{"formula": "tetragonal Na3GaI4", "sg": "I4/mmm", "xc": "PBEsol", "bulk modulus [GPa]": 18}
{"formula": "rhombohedral Hf2VC2", "sg": "R-3m", "xc": "PET-OMat-S (machine-learned potential)", "bulk modulus [GPa]": 179}
{"formula": "cubic Ru4AlSn3", "sg": "Im-3m", "xc": "PBEsol", "bulk modulus [GPa]": 204}
{"formula": "cubic Li2MgGa", "sg": "Fm-3m", "xc": "PET-OMAD-S (machine-learned potential)", "bulk modulus [GPa]": 34}
{"formula": "tetragonal ScAuAg2", "sg": "P4mm", "xc": "SevenNet-0 (machine-learned potential)", "bulk modulus [GPa]": 92}
{"formula": "trigonal Mg2Zn4SeTe5", "sg": "P3m1", "xc": "PBEsol", "bulk modulus [GPa]": 46}
{"formula": "tetragonal Al2CS", "sg": "P-4m2", "xc": "PBEsol", "bulk modulus [GPa]": 118}
{"formula": "Mg4IrAgSn2", "sg": "P-6m2", "xc": "PBEsol", "bulk modulus [GPa]": 79}
{"formula": "monoclinic GaVO4", "sg": "C2/m", "xc": "PET-MAD-S 1.6 (machine-learned potential)", "bulk modulus [GPa]": 151}
{"formula": "orthorhombic RuWO5", "sg": "Amm2", "xc": "PBEsol", "bulk modulus [GPa]": 219}
{"formula": "hexagonal Gd2Ni2GeSi", "sg": "P-6m2", "xc": "PET-OMat-S (machine-learned potential)", "bulk modulus [GPa]": 88}
{"formula": "rhombohedral SrInB2O6", "sg": "R-3", "xc": "PBEsol", "bulk modulus [GPa]": 98}